DFT results

| compound | space group | theory | remark | magnetic moment per atom [μB per atom] |
|---|---|---|---|---|
| Na$_6$Sr$_{18}$FeRu$_5$O$_{36}$ | P$\bar{3}$ | r²SCAN | the magnetic order is undecided | 0.00 |
| Cr$_3$MnAl$_2$ | P4mm | r²SCAN | - | 0.11 |